| compound | symmetry | functional | theoretical VBM–CBM gap [eV] |
|---|---|---|---|
| BaZnSe2 | Pnma | DFT-HSE06 | 2.8 |